1. CoSb2 [P21/c], (001) surface: DFT-r2SCAN vacuum work function 4.5 eV
2. TbNiSiH$_2$ [#194], (10$\bar{1}$3) facet, no spin: DFT-r2SCAN vacuum work function 3.8 eV
3. Ni$_3$Sn [#59], (001) facet, no spin: DFT-r2SCAN vacuum work function 4.7 eV
4. IrCu$_2$Zn [#123], (221) facet: DFT-r2SCAN vacuum work function 4.8 eV
5. AcRu$_2$Ge$_2$ [#139], (001) facet: DFT-r2SCAN vacuum work function 1.9 eV
6. Cu$_3$Sb [#194], (11$\bar{2}$0) facet: r2SCAN+rVV10 vacuum work function 4.6 eV
7. LaB2C [Pbam], (011) surface: DFT-r2SCAN vacuum work function 2.4 eV
8. Zr19Te21 [P31m], (10-10) surface: DFT-r2SCAN vacuum work function 3.9 eV
9. Sc2Ta2W3Re2 [I4/mmm], (001) surface: r2SCAN+rVV10 vacuum work function 3.1 eV
10. ZrSiO [#63], (110) facet: DFT-r2SCAN vacuum work function 3.9 eV
11. β-MnB, (211) facet: DFT-r2SCAN vacuum work function 4.5 eV
12. L12 Pt$_3$In, (111) facet: DFT-r2SCAN vacuum work function 4.9 eV